BiCu3S3 (P212121): theory against experiment

Band gap
- calculated, HSE06+D3: 1.49 eV
- calculated, PBE0: 2.45 eV
- calculated, RPBE: 0.85 eV
- calculated, r²SCANh, on the r²SCAN structure: 1.59 eV
- calculated, DD-r²SCANH with spin-orbit coupling, on the r²SCAN structure: 1.16 eV
- calculated, optB88-vdW: 0.74 eV
- calculated, r²SCANh: 1.63 eV
- calculated, AM05: 0.65 eV
- calculated, GGA-PBE: 0.63 eV
- calculated, r²SCAN: 0.88 eV
- calculated, GLLB-SC, on the r²SCAN structure: 2.16 eV
- calculated, HSE: 1.71 eV
- calculated, HSE06, corrected for spin-orbit coupling: 1.35 eV
- calculated, HSEsol: 1.73 eV
- experiment: 1.45 eV (optical gap, approximate value)
- experiment: 1.2 eV (optical gap, direct forbidden Tauc fit, optical absorption)

Formation energy
- calculated, PBE0: -0.339 eV/atom
- calculated, r²SCAN+D4: -0.29 eV/atom
- calculated, MACE-MPA-0 (machine-learned potential): -0.221 eV/atom
- calculated, optB86b-vdW: -0.246 eV/atom
- calculated, GGA-PBE: -0.214 eV/atom
- calculated, HSE: -0.327 eV/atom
- calculated, revPBE: -0.177 eV/atom
- calculated, HSE06, corrected for spin-orbit coupling: -0.296 eV/atom
- calculated, r²SCAN: -0.289 eV/atom
- calculated, optB88-vdW: -0.268 eV/atom
- calculated, r²SCAN, corrected for spin-orbit coupling: -0.259 eV/atom
- calculated, OFR2: -0.245 eV/atom
- calculated, r²SCANh: -0.332 eV/atom
- calculated, PET-OMAD-S (machine-learned potential): -0.25 eV/atom
- experiment: -209.9 kJ/mol, or -0.3108 eV/atom (formation enthalpy, 298 K, EMF)

Density
- calculated, r²SCAN+rVV10: 6.33 g/cm³
- calculated, r²SCAN: 6.12 g/cm³
- calculated, GGA-PBE: 5.952 g/cm³
- experiment: 6.19 g/cm³ (wittichenite)